First-principles data

According to PBEsol, Ru$_{3}$Sn$_{7}$ [No. 229] (at the r2SCAN equilibrium geometry) has a ⟨v$_{F}$⟩ of 4.03 ×10⁵ m/s.
At the r²SCAN level, Ca$_{2}$SnGe$_{2}$ [No. 127] (at the r2SCAN equilibrium geometry) shows a ⟨v$_{F}$⟩ of 6.82 ×10⁵ m/s.
At the PBEsol level, tetragonal dimolybdenum nitride (at the r2SCAN equilibrium geometry) (remark: the lattice has imaginary phonons at 295 K in one or more functionals) shows a ⟨v$_{F}$⟩ of 4.31 ×10⁵ m/s.
According to PBEsol, Li$_{4}$La$_{3}$Ge$_{4}$ [No. 71] (structure optimized with r2SCAN, axes chosen so that c > b > a) has a ⟨v$_{F}$⟩ of 4.16 ×10⁵ m/s.
According to LAK, Ni$_{5}$Al$_{3}$ [No. 65] (relaxed using the r2SCAN functional, c the shortest axis and b the longest) has a ⟨v$_{F}$⟩ of 4.22 ×10⁵ m/s.
At the r²SCAN level, D1a WNi$_{4}$ (at the r2SCAN equilibrium geometry) shows a ⟨v$_{F}$⟩ of 2.69 ×10⁵ m/s.
At the r2SCAN + SOC level, Rh3InPbS2 [R-3m] (r2SCAN structure) shows a ⟨v$_{F}$⟩ of 3.69 ×10⁵ m/s.
At the r²SCAN level, mitrofanovite Pt3Te4 [R-3m] (r2SCAN structure) (remark: without dispersion, so weakly bound layers or chains may lie too far apart) shows a ⟨v$_{F}$⟩ of 7.32 ×10⁵ m/s.
At the r²SCAN level, Ta$_{2}$OsB$_{2}$ [No. 128] (at the r2SCAN equilibrium geometry) shows a ⟨v$_{F}$⟩ of 3.78 ×10⁵ m/s.
According to HSE06, C15 NaPt$_{2}$ (at the r2SCAN equilibrium geometry) has a ⟨v$_{F}$⟩ of 9.57 ×10⁵ m/s.
At the PBEsol level, Pt5TlSi [P4/mmm] (r2SCAN structure) shows a ⟨v$_{F}$⟩ of 5.56 ×10⁵ m/s.
According to LAK, ScOs$_{3}$B$_{4}$ [No. 63] (r²SCAN meta-GGA geometry, axes labelled b, c, a from longest to shortest) has a ⟨v$_{F}$⟩ of 4.45 ×10⁵ m/s.
According to LAK, AgCdSb [No. 216] (at the r2SCAN equilibrium geometry) (remark: without dispersion, so weakly bound layers or chains may lie too far apart) has a ⟨v$_{F}$⟩ of 8.85 ×10⁵ m/s.
According to LAK, titanium tin carbide MAX phase (at the r2SCAN equilibrium geometry) has a ⟨v$_{F}$⟩ of 6.00 ×10⁵ m/s.
According to r²SCAN, tantalum dihydride (TaH$_{2}$) [No. 225] (at the r2SCAN equilibrium geometry) has a ⟨v$_{F}$⟩ of 6.33 ×10⁵ m/s.
At the r2SCAN + SOC level, AgAuCd$_{2}$ [No. 225] (at the r2SCAN equilibrium geometry) (remark: the lattice has imaginary phonons at 295 K in one or more functionals) shows a ⟨v$_{F}$⟩ of 14.9 ×10⁵ m/s.